Crystal & Space group & System & Theory & Remark & Result \\
\hline
orthorhombic Al2 N4 Sc1 Y1 & Pmm2 & -1.5% biaxial strain in the (100) plane & PET-OMAD-S (machine-learned potential) & - & total energy per atom referenced to zero strain 7.712 meV/atom; mean in-plane stress (negative in compression) -7.857 GPa \\
rhombohedral In1 O3 Sc1 & R3c & -0.75% biaxial strain in the (10-10) plane & PET-OMAD-S+D3(BJ) (machine-learned potential) & - & total energy per atom referenced to zero strain 1.012 meV/atom; mean in-plane stress (negative in compression) -1.824 GPa \\
CdZnO2 & P3m1 & +4.5% biaxial strain in the (0001) plane, other dimensions held & SevenNet-0+D3(BJ) (machine-learned potential) & - & total energy per atom referenced to zero strain 38.41 meV/atom; mean in-plane stress (negative in compression) 8.709 GPa \\
chalcopyrite silver gallium selenide & - & +4.5% biaxial strain in the (001) plane, other dimensions held & PET-MAD-S 1.6+D3(BJ) (machine-learned potential) & - & total energy per atom referenced to zero strain 34.82 meV/atom; mean in-plane stress (negative in compression) 4.608 GPa \\
monoclinic Ge1 O8 Ti3 & Cm & -3% biaxial strain in the (100) plane & PET-OMat-S+D3(BJ) (machine-learned potential) & - & total energy per atom referenced to zero strain 17.27 meV/atom; mean in-plane stress (negative in compression) -7.962 GPa \\
rhombohedral K1 O3 Pd2 & R$\bar{3}$m & -0.5% biaxial strain in the (0001) plane & PBE & - & total energy per atom referenced to zero strain 0.475 meV/atom; mean in-plane stress (negative in compression) -0.789 GPa \\
monoclinic P1 Se3 Sr1 & P2$_1$/c & +0.75% biaxial strain in the (001) plane & PBE & - & total energy per atom referenced to zero strain 0.164 meV/atom; mean in-plane stress (negative in compression) 0.264 GPa \\
orthorhombic ordered Sn$_{0.5}$Si$_{0.5}$O$_2$ & Cmmm & -1.5% biaxial strain in the (001) plane, other dimensions held & PW91 & - & total energy per atom referenced to zero strain 7.252 meV/atom; mean in-plane stress (negative in compression) -8.009 GPa \\
monoclinic ordered Cd$_{0.75}$Zn$_{0.25}$S$_{0.25}$Se$_{0.75}$ & Cm & +2% biaxial strain in the (001) plane & PET-OMAD-S (machine-learned potential) & - & total energy per atom referenced to zero strain 4.318 meV/atom; mean in-plane stress (negative in compression) 1.336 GPa \\
tetradymite-type Sb$_2$SeTe$_2$ & - & -2% biaxial strain in the (0001) plane & LDA & - & total energy per atom referenced to zero strain 6.745 meV/atom; mean in-plane stress (negative in compression) -1.832 GPa \\
orthorhombic ordered SnS$_{0.5}$Se$_{0.5}$ & Amm2 & -1% biaxial strain in the (001) plane & LDA & - & total energy per atom referenced to zero strain 2.071 meV/atom; mean in-plane stress (negative in compression) -1.351 GPa \\
wurtzite aluminum nitride & - & +2.4% uniaxial strain along [11-20] & PBE & - & total energy per atom referenced to zero strain 5.794 meV/atom; tension-positive uniaxial stress 7.130 GPa \\
orthorhombic hafnium germanate & Pmn2$_1$ & +1.6% biaxial strain in the (001) plane & PBEsol & - & total energy per atom referenced to zero strain 2.854 meV/atom; mean in-plane stress (negative in compression) 1.705 GPa \\
orthorhombic ordered Sn$_{0.3}$Ge$_{0.3}$Si$_{0.4}$ & Imm2 & +1.5% uniaxial strain along [010] & GFN1-xTB (tight binding) & - & total energy per atom referenced to zero strain 1.335 meV/atom; tension-positive uniaxial stress 1.106 GPa \\
tetragonal Ba4 K1 O1 Sb3 & I4/mcm & -2.25% biaxial strain in the (010) plane & PBE & - & total energy per atom referenced to zero strain 6.215 meV/atom; mean in-plane stress (negative in compression) -1.230 GPa \\
orthorhombic Mo1 Si6 W2 & C222 & +0.75% uniaxial strain along [100] & PBEsol & - & total energy per atom referenced to zero strain 0.899 meV/atom; tension-positive uniaxial stress 2.930 GPa \\
rhombohedral bismuth telluride & R$\bar{3}$m & -0.75% biaxial strain in the (0001) plane & GFN1-xTB (tight binding) & - & total energy per atom referenced to zero strain 0.453 meV/atom; mean in-plane stress (negative in compression) -0.318 GPa \\
Zn2SnGeO6 & R3 & +2.4% biaxial strain in the (0001) plane, other dimensions held & LDA & doubtful & total energy per atom referenced to zero strain 17.46 meV/atom \\
trigonal Mo1 Se1 Te1 & P$\bar{3}$m1 & +1% biaxial strain in the (0001) plane & PBE+D3(BJ) & - & total energy per atom referenced to zero strain 2.343 meV/atom; mean in-plane stress (negative in compression) 1.790 GPa \\
cubic ordered AlP$_{0.25}$As$_{0.75}$ & P$\bar{4}$3m & -2% uniaxial strain along [001] & GFN1-xTB (tight binding) & - & total energy per atom referenced to zero strain 1.395 meV/atom; tension-positive uniaxial stress -0.998 GPa \\
tetragonal ordered Sc$_{0.75}$In$_{0.25}$N & I4/mmm & +2% biaxial strain in the (001) plane, other dimensions held & PBEsol & doubtful & total energy per atom referenced to zero strain 12.86 meV/atom \\
monoclinic Hf1 S1 Se1 & P2/m & +0.75% biaxial strain in the (100) plane & PET-OMat-S+D3(BJ) (machine-learned potential) & - & total energy per atom referenced to zero strain 1.221 meV/atom; mean in-plane stress (negative in compression) 1.134 GPa \\
In4AlGaSb6 & P3m1 & -2.4% biaxial strain in the (0001) plane & PBE & doubtful & total energy per atom referenced to zero strain 11.16 meV/atom \\
tetragonal ordered Mg$_{0.5}$Zn$_{0.5}$O & P4/mmm & -0.75% biaxial strain in the (001) plane & PBEsol & - & total energy per atom referenced to zero strain 1.125 meV/atom; mean in-plane stress (negative in compression) -2.319 GPa \\